Computed values

According to rev-vdW-DF2, RuCp2 adsorbed on Co(0001), with a full layer of H in fcc hollows (associative (non-dissociative) adsorption at 1.19 nm⁻²) (remark: not checked against measurements) has an adsorbate binding energy Eb (more negative = stronger binding) of -0.50 eV.

According to RPBE//r2SCAN+rVV10, the removal of one surface atom as GeI(g) on Ge(111), with one H on each top Ge atom, after replacing 4.8 H per nm² by I (1.25 nm² cell) (remark: not checked against measurements; an upper bound) has a minimum removal energy over the sites sampled, any ligands coming from the surface of 2.63 eV.